Computed values

Q: What does optPBE-vdW give for Fe4Si7Ge in Imm2?
A: The mixing enthalpy with respect to P42/mnm FeGe2 and P42/mnm FeSi2 is 6.986 meV atom⁻¹.